First-principles data

r²SCAN+rVV10 predicts that an In atom (in C2H6In; bonded to 2 C, and to 3 Rh of the surface) of the adsorbed product of the step InMe3 → InMe2* + Me* on adsorbate-free Rh (111) facet (adsorbed at an areal density of 1.01/nm²) (remark: the product may have lower forms) has a smallest bond length d(In–C) of 2.18 angstrom, a longest In–C bond length of 2.20 angstrom, a smallest r(In–Rh) to a substrate atom of 2.76 angstrom, a maximum In–Rh bond distance to the substrate of 2.79 angstrom and a height h above the top non-H atom of the adsorbate-free slab of 2.3 angstrom.

r²SCAN+rVV10 predicts that an In atom (in C2H6In; bonded to 2 C, and to 2 F of the surface) of reacted InMe3 (split into C2H6In (on F) and CH3 (on Al)) on am-Al2O3 with a surface F concentration of 7.2 at./nm² (adsorbed at an areal density of 0.90/nm²) (remark: one small patch, and a learned potential made the glass; the surface is metastable, as it has a lower form; other products may be lower) has a smallest bond length d(In–C) of 2.12 angstrom, a longest In–C bond length of 2.13 angstrom, a smallest r(In–F) to a substrate atom of 2.20 angstrom, a maximum In–F bond distance to the substrate of 2.25 angstrom and a height h above the top non-H atom of the adsorbate-free slab of 1.3 angstrom.

r²SCAN+rVV10 predicts that an In atom (bonded to 3 C, and to O of the surface) of intact adsorbed InMe3 on SiO2 (amorphous, 4.1 surface OH per nm²) (adsorbed at an areal density of 0.69/nm²) (remark: one small patch, and a learned potential made the glass; the surface is metastable, as it has a lower form) has a smallest bond length d(In–C) of 2.16 angstrom, a longest In–C bond length of 2.18 angstrom, a r(In_ads–O_surf) of 2.48 angstrom and a height h above the top non-H atom of the adsorbate-free slab of 1.2 angstrom.